[r2SCAN] LaRu2Si2N [#139]: formation energy = -1.03 eV/atom
[r2SCAN] Sc3Au2 [#127]: shear modulus = 27.3 GPa, Young's modulus = 75.1 GPa, Poisson ratio = 0.37, density = 8.43 g/cm³, hydrostatic bulk modulus = 99.0 GPa, universal anisotropy index = 1.3